Q: What does TPSS give for Rh3Co [Pm-3m]?
A: The magnetization M is 0.77 μ_B/atom.

Q: What does HISS+SOC give for Ge5SSeTe3 [Cm] (-2% (001) biaxial strain)?
A: The computed direct gap E_g,dir is 1.208 eV, the strain energy per atom is 3.678 meV atom⁻¹ and the ⟨σ_∥⟩ (tension positive) is -1.158 GPa.

Task: estimate the PBEsol result for Ca4LaY3Zn4 [Cm] (remark: doubtful: it relaxed to a cell whose proportions differ from the given one's by over 8%).
Answer: isotropic aggregate V_P 3.963 km/s, speed of sound (shear waves, polycrystal) 2.324 km/s and θ_D from elastic constants 254.4 K

Q: What does PBEsol give for Mo3Rh [Fm-3m]?
A: The average volume per atom is 15.0 Å³/atom.